Computed values

Si₃H₈ on Si-terminated TaSi₂(101̄2) with 9.2 Cl atoms per nm² preadsorbed, 1.53 nm² cell; rev-vdW-DF2 (remark: the surface itself rearranges; it may split as it lands; may include a further rebuilding of the surface; the layer is metastable); d_max(Si-H) within the adsorbate 1.50 Å; silicon–silicon bond length in the adsorbate 2.35 Å
gaseous ClCN, name: cyanogen chloride; ωB97M-V//ωB97X-D3(BJ); vertical ionization energy 12.32 eV; IP_ad 12.10 eV; AEA 0.95 eV